First-principles data

Crystal; Symmetry; System; Functional; Remark; Result
lithium mercury bromide Li2HgBr4; I-42m; pressure: 1 GPa; r²SCAN; -; static dielectric constant κ 6.6
In5As3SO2; Pmm2; -; SevenNet-l3i5 (machine-learned potential); -; ΔHf -0.51 eV atom⁻¹
Sc2BiGaO; P4/mmm; -; MS2; doubtful: it includes the strain energy of another functional's geometry; enthalpy of mixing ΔH_mix from the Pm-3m end members Sc3GaO and Bi3GaO 4.917 meV atom⁻¹
LuTaN2O; Fmm2; -; TASK; -; electron band mass 0.51 m₀